Simulation summary

GGA-PBEsol predicts that O interstitial in an electrode/dielectric/electrode stack of (010)-oriented monoclinic HfO2 between TiN(001) (2.3 Å deep in the electrode from interface 1, areal density 9.4×10¹³ cm⁻²) (remark: one site in one model; the defect moves or rebonds away from this site; not checked against measurements) has a ΔEf at the gate-electrode Fermi level, O2 molecules as reference of -0.05 eV.